decomposition of HCHO* to CH2* + O* over Ir(111) in the presence of coadsorbed cyclopentadienyl (Cp) at 1.9 nm⁻², A = 1.61 nm² by rev-vdW-DF2 (remark: not checked against measurements; an adsorbed state may be short-lived; the layer has a lower arrangement that the search missed) → energy of reaction with all species adsorbed separately -0.13 eV
hydroxylated α-cristobalite SiO2(101) (single silanols, 4.9 OH/nm²), reaction O-AlMeCl* + H → O-AlCl(CH2)* + H2 (hydrogen abstraction by a radical; following O-H* + AlMe2Cl → O-AlMeCl* + CH4; the grafted Al is bonded to one O and one OH of the surface), simulation cell of area 1.63 nm² by r2SCAN+rVV10 (remark: not checked against measurements) → energy of reaction ΔEr (reactants and products both separated) -0.19 eV, ΔE (separated reactants → adsorbed products, before desorption) -0.28 eV, E_des of the gas-phase product 0.08 eV